Computed values

With GGA-PBEsol, we obtain for YbH2 in Pnma (+2% uniaxial strain along [100], other dimensions held) (remark: without LO-TO splitting) a highest phonon wavenumber at q = 0 (without LO–TO splitting) of 1218 cm-1. With GGA-PBEsol, we obtain for hexagonal Li3P in P63/mmc (remark: doubtful) a mean NN distance of 2.476 Å. Calculations on ordered Sn₁.₅Ge₁.₅N₄ in C2, no. 5 with GLLB-SC yield a computed E_gap of 1.7 eV. Calculations on ordered GaP₀.₇₅As₀.₂₅ in R3m, no. 160 with GGA-PBEsol yield a cell parameter a of 3.884 Å, a lattice parameter c of 38.06 Å, a density of 4.475 g/cm3 and a mean NN distance of 2.364 Å.